Relaxed structures from a DFT study of interstitial N next to interstitial N in AlN (P63mc)

They can include metastable forms, forms that only their symmetry keeps from distorting, and reference structures, such as a clean host or a free molecule. Many lattices were held, and may come from another functional. Learned potentials proposed many of the starting structures, and made any amorphous part.

A supercell with the defect (80 Al and 82 N atoms, charge -1, net moment 1 μB), relaxed in HSE06:
162
Lattice="-12.4285 0 0 6.2142 -5.3817 9.9579 -1.5536 13.4542 0" pbc="T T T"
Al -6.207 1.785 0
Al -10.88 4.47 0.006
Al -1.541 4.468 0.01
Al -12.423 7.161 0.003
Al -4.65 9.882 0
Al -6.189 12.557 0.003
Al -12.412 1.712 0.101
Al -2.98 12.578 0.051
N 0.229 -0.016 0.874
N -12.352 11.989 1.771
N -7.773 -0.896 1.896
N -4.688 -0.896 1.901
N -6.218 1.782 1.902
N -3.097 1.786 1.905
N -9.31 1.855 1.909
N -10.861 4.537 1.913
N -7.741 4.495 1.89
N -4.66 4.469 1.896
N -1.595 4.563 1.907
N -9.298 7.164 1.891
N -6.213 7.169 1.891
N -3.142 7.163 1.894
N -0.002 7.177 1.902
N -10.835 9.789 1.89
N -4.692 9.848 1.903
N -1.614 9.77 1.888
N -7.769 9.868 1.896
N -1.655 -0.968 1.986
N 0.949 -0.228 1.969
N -0.075 2.075 2.045
Al -7.781 0.9 2.494
Al -4.65 0.893 2.486
Al -1.507 0.893 2.496
Al -6.204 3.573 2.475
Al -3.094 3.583 2.485
Al -9.297 3.652 2.481
Al -10.864 6.315 2.488
Al -7.754 6.278 2.478
Al -4.669 6.259 2.481
Al -1.579 6.326 2.492
Al -9.297 8.941 2.48
Al -3.154 8.938 2.485
Al -6.226 8.959 2.479
Al -0.009 8.974 2.477
Al -1.633 11.548 2.513
Al -10.773 11.551 2.526
Al -4.726 11.633 2.51
Al -7.772 11.666 2.482
Al -0.04 3.779 2.561
Al -10.924 1.329 2.671
N -9.308 -1.784 4.405
N -6.22 -1.787 4.383
N -3.131 -1.799 4.41
N 0.005 -1.805 4.404
N -7.768 0.903 4.399
N -4.656 0.894 4.392
N -1.543 0.903 4.415
N -9.326 3.602 4.381
N -6.206 3.577 4.369
N -3.096 3.59 4.391
N -7.766 6.276 4.375
N -4.659 6.272 4.381
N -1.557 6.304 4.395
N 1.557 6.301 4.384
N -9.319 8.977 4.375
N -6.219 8.966 4.379
N -3.114 8.97 4.384
N 0 8.977 4.384
N 1.568 0.968 4.491
N -0.001 3.664 4.46
Al -7.757 4.474 4.947
Al -7.759 -0.891 4.999
Al -4.669 -0.899 4.993
Al -1.56 -0.899 4.966
Al 1.552 -0.878 4.972
Al -9.289 1.824 5.031
Al -6.205 1.789 4.977
Al -3.102 1.792 4.977
Al -0.025 1.846 5.015
Al -4.658 4.475 4.964
Al -1.569 4.519 5.008
Al 1.568 4.521 5.009
Al -9.319 7.188 4.964
Al -6.212 7.172 4.959
Al -3.113 7.185 4.976
Al 0.004 7.187 4.986
Al -7.769 9.872 4.968
Al -4.663 9.866 4.969
Al -1.555 9.857 4.987
Al 1.553 9.866 4.982
N -3.085 -3.581 6.848
N -7.762 4.436 6.817
N -9.322 7.183 6.84
N -6.212 7.161 6.845
N -6.211 -3.589 6.851
N 0.004 -3.595 6.884
N 3.104 -3.585 6.867
N -7.758 -0.903 6.893
N -4.664 -0.904 6.89
N -1.55 -0.897 6.877
N 1.557 -0.895 6.875
N -6.207 1.781 6.875
N -3.107 1.79 6.88
N -0.005 1.813 6.906
N 3.123 1.793 6.91
N -4.66 4.467 6.856
N -1.561 4.498 6.899
N 1.57 4.5 6.901
N -3.1 7.18 6.868
N 0.01 7.176 6.886
Al -7.785 6.235 7.38
Al -4.651 6.266 7.43
Al -6.199 8.974 7.422
Al -6.209 -1.818 7.5
Al -3.104 -1.799 7.465
Al 0.003 -1.797 7.461
Al 3.111 -1.797 7.472
Al -7.755 0.889 7.485
Al -4.658 0.888 7.473
Al -1.553 0.896 7.466
Al 1.554 0.9 7.464
Al -6.213 3.577 7.458
Al -3.109 3.585 7.469
Al 0.005 3.61 7.478
Al 3.116 3.589 7.481
Al -1.549 6.292 7.48
Al 1.579 6.298 7.501
Al -3.109 8.971 7.47
Al 0.009 8.971 7.476
Al 3.113 8.972 7.464
N -7.814 6.115 9.201
N -4.557 -4.467 9.259
N 4.627 -4.465 9.325
N -4.635 6.243 9.303
N -1.539 -4.486 9.373
N 1.555 -4.483 9.372
N -6.207 -1.824 9.392
N -3.095 -1.784 9.371
N 0.005 -1.801 9.365
N 3.108 -1.793 9.372
N -4.656 0.887 9.371
N -1.547 0.897 9.364
N 1.546 0.883 9.364
N 4.666 0.886 9.376
N 3.086 3.55 9.368
N -6.206 3.56 9.359
N -3.099 3.576 9.363
N 0.003 3.597 9.374
N -1.547 6.286 9.375
N 1.587 6.296 9.39
Al -6.28 7.07 9.795
Al -3.098 -3.588 9.943
Al -1.543 -0.896 9.946
Al -3.102 1.786 9.949
Al 0.004 1.798 9.946
Al 4.646 4.431 9.94
Al -4.658 4.472 9.946
Al -3.124 7.168 9.943
Al 3.119 -3.597 9.954
Al 1.557 -0.907 9.954
Al 3.099 1.772 9.954
Al -1.553 4.489 9.95
